DFT results

When InCuO (P2/c) (+3% uniaxial strain along [100]) is calculated with vdW-DF-cx, the density of states within about 0.4 eV of the Fermi level is 0.241 states/eV per atom.

We ran PET-OMat-S (machine-learned potential) on Zn5CdS6 (Cm) (+0.8% biaxial strain in the (100) plane) and found that its energy relative to the unstrained cell is 0.972 meV/atom and its mean in-plane stress, positive in tension is 0.912 GPa.

We ran PET-OMat-S (machine-learned potential) on L10 HgPd (+3% biaxial strain in the (001) plane) and found that its energy relative to the unstrained cell is 6.669 meV/atom and its mean in-plane stress, positive in tension is 1.665 GPa.

When HfSSe (P3m1) is calculated with rev-vdW-DF2, the elastic constant C33 is 38.70 GPa and the elastic constant C44 is 11.11 GPa.